Simulation summary

Task: estimate the HISS result for MgRhScSn (F-43m).
Answer: lowest optical-branch frequency at the BZ center (negative for an imaginary mode) 26.11 cm-1